According to HSEsol, the (0001) tellurium-I surface (5.9 Å thick layer) has a CBM depth below vacuum of 5.3 eV. In the lab, Te (P3121) shows an electron affinity of 4.44 eV (298 K).
According to HSEsol, the (100) surface of rutile TiO2 (P42/mnm) (6.9 Å film) has a CBM depth below vacuum of 5.2 eV. Experiment gives TiO2 (rutile, P42/mnm) an electron affinity of 3.9 eV (approximate).